Simulation summary

Compound, Case, Functional, Remark, Vertical ionisation energy (VIE) [eV], IE_ad [eV], Vertical electron affinity EA_v [eV], Electron affinity E(optimized neutral) − E(optimized anion) [eV], First VDE of the corresponding monoanion [eV]
gaseous CaBr, name: calcium monobromide, r2SCAN-D4//ωB97X-D3(BJ), not checked against measurements, 5.93, 5.88, 1.02, 1.08, 1.10
gaseous MoHF2, name: difluorohydridomolybdenum, B2GP-PLYP-D3(BJ)//ωB97X-D3(BJ), not checked against measurements, 9.34, 8.98, 0.83, 1.33, 2.07